Q: What does r2SCAN meta-GGA give for a sheet of W3SeS5 (remark: doubtful)?
A: The ionization energy is 5.6 eV.

Q: What does GGA-PBE give for the (11-20) surface of CsRbI2 [R-3m] (13.5 Å film)?
A: The ionization energy is 5.1 eV.